Calculated properties

optB88-vdW predicts that NaLiC2 (space group #44) (remark: doubtful: it includes the strain energy of another functional's geometry) has an excess enthalpy over a mechanical mixture of Immm LiC and Immm NaC of 62.58 meV per atom.